Simulation summary

Task: estimate the r²SCAN result for ScCo4Al8 [Immm].
Answer: a-axis lattice constant 5.024 Å, b lattice parameter 8.380 Å and unit cell dimension c 8.381 Å

Task: estimate the GGA-PBEsol result for the point defect V_Ge^{0} in ordered RuGe0.5Sn0.5 [P4/mmm] (relative to the pure elements, supercell of 32 atoms).
Answer: formation energy 1.9 eV

Q: What does TM give for the point defect Sr_i^{0} in Ru2SrGeAs [I4mm] (supercell of 25 atoms)?
A: The N(E) within ~0.4 eV of EF is 0.410 states/eV per atom.

Task: estimate the r2SCAN+rVV10 result for the (001) Al6Ir5 surface [Immm] (19.0 Å thick).
Answer: N(E) within ~0.2 eV of EF 0.271 states/eV per atom